Computed values

Q: What does r2SCAN on HSE06 geometries give for Mg on Al's site next to Y on Al's site in wurtzite AlN (P63mc) (charge 0, spin 1/2, about Cs symmetry, nucleus: N with 4 Al at 1.85 to 1.91 Å, 2.8 Å from the atom with the most spin, mean of 2 alike) (remark: in a test radical the isotropic part was over 25% off the all-electron value)?
A: The ¹⁴N isotropic hyperfine coupling constant is 2.97 MHz and the dipolar hyperfine coupling T of ¹⁴N (A∥ = A_iso + 2T) is 2.72 MHz.